Calculated properties

crystal	symmetry	case	method	remark	binding energy Eb between the vacancy and the Cl interstitial (zero-point vibrations omitted, positive if binding is favourable) [eV]	Eb of interstitial Cl to the vacancy (with ZPE, Eb > 0 for attraction) [eV]
WSi₂	I4/mmm, no. 139	Cl at a vacancy trap on the W sublattice, chlorine with 5 Si in its first coordination shell	DFT (r2SCAN)	not checked against measurements	6.07	6.09